First-principles data

With PET-MAD-S 1.6 (machine-learned potential), we obtain for Mo4Pt (R-3m) an elastic constant C44 of 71.48 GPa, a Poisson's ratio (Hill average) of 0.343, a longitudinal speed of sound in a polycrystal of 5.124 km/s, a transverse speed of sound in a polycrystal of 2.505 km/s and an elastic Debye temperature of 334.8 K. Calculations on Mg2PtAl (P6_3/mmc) with SevenNet-0 (machine-learned potential) yield an elastic constant C44 of 34.40 GPa, a Poisson's ratio (Hill average) of 0.342, a longitudinal speed of sound in a polycrystal of 4.754 km/s, a transverse speed of sound in a polycrystal of 2.332 km/s and an elastic Debye temperature of 298.1 K.